According to MACE-MPA-0 (machine-learned potential), Cu4Sb6N12O in I-43m (remark: without LO-TO splitting) has a top zone-centre optical mode of 652 1/cm.
At the SevenNet-0 (machine-learned potential) level, NbMn2S4 in C2/m shows an incompressibility of 88 GPa.